First-principles data

* ordered Ag₅Si₀.₅Ge₀.₅ [Imm2]: AM05 (remark: doubtful: it includes the strain energy of another functional's geometry) ΔH_mix relative to Ag₅Si (P-62m) and Ag₅Ge (P-62m) 0.650 meV/atom